transition-state theory on ωB97M-V//r2SCAN+rVV10 run on OH-terminated amorphous SiO2 (4.1 OH nm⁻²), reaction O-H* + Hf(MeCp)2Me(OMe) → O-Hf(MeCp)2Me* + MeOH (Hf(MeCp)2Me(OMe) = methoxo(methyl)bis(methylcyclopentadienyl)hafnium) at a full inhibitor layer of bis(dimethylamino)dimethylsilane (bound by SiMe2(NMe2)2 + H* → SiC4H12N* + C2H7N; 2.1 per nm²), less one molecule per cell,, A = 1.45 nm², P = 10 Pa (remark: not checked against measurements; one patch of a glass that a learned potential made; the reference layer relaxed to a lower form; the slab has a lower form; with estimated vibrations) finished: Arrhenius activation energy of the reaction from the adsorbed state (250 °C) = 0.64 eV, log10 of the rate constant of the reaction from the adsorbed state in s⁻¹ (250 °C) = 5.0, log10 of the reverse rate constant in s⁻¹ (250 °C) = 10.2, log10 of the reaction probability per collision (250 °C) = -4.7
transition-state theory on optB88-vdW//r2SCAN+rVV10 run on OH-terminated amorphous Al2O3 (7.2 OH nm⁻²), reaction O-H* + MoCp2H2 → O-MoH2(C5H5)* + CpH (MoCp2H2 = bis(cyclopentadienyl)dihydridomolybdenum) at a full inhibitor layer of bis(dimethylamino)dimethylsilane (bound by SiMe2(NMe2)2 + H* → SiC4H12N* + C2H7N; 1.8 per nm²), less one molecule per cell,, A = 1.11 nm², P = 10 Pa (remark: not checked against measurements; one patch of a glass that a learned potential made; the slab has a lower form; with estimated vibrations) finished: Arrhenius activation energy of the reaction from the adsorbed state (250 °C) = 1.74 eV, log10 of the rate constant of the reaction from the adsorbed state in s⁻¹ (250 °C) = -5.3, log10 of the reverse rate constant in s⁻¹ (250 °C) = 7.2, log10 of the reaction probability per collision (250 °C) = -10.9